[CHGNet 0.3.0 (machine-learned potential)] manganese monogermanide (P213): lowest optical phonon at the zone centre (negative if imaginary) = 52.81 cm⁻¹
[optB88-vdW] CaMgAgY (F-43m), +3.6% uniaxial strain along [110]: computed band gap = 0.00 eV
[DFT (r2SCAN)] Nb6WPt intermetallic (I4/mmm): lattice constant a = 4.608 Å, lattice constant c = 13.07 Å, density = 11.21 g/cm³, mean distance to the nearest neighbour = 2.812 Å
[PBEsol+D3] Cd2Ge2P3Sb (C2) (remark: doubtful: it includes the strain energy of another functional's geometry): formation energy = -0.01 eV per atom
[DFT (r2SCAN)] α-Ta2C (P-3m1): density of states within about 0.4 eV of the Fermi level = 0.250 states/eV per atom
[PBEsol+SOC] titanium tungsten phosphide TiWP2 (P-3m1): computed band gap = 0.00 eV
[vdW-DF2] Rb2AsOF5 (I4mm), (110) biaxial strain, ε = +0.5%: volume = 18.3 Å³ per atom
[DFT (LDA)] MgMoAu2 intermetallic (P4/mmm), at the lattice parameters of MgMoIr2: density of states within about 0.2 eV of the Fermi level = 0.403 states/eV per atom, mean Fermi velocity = 5.906 10⁵ m/s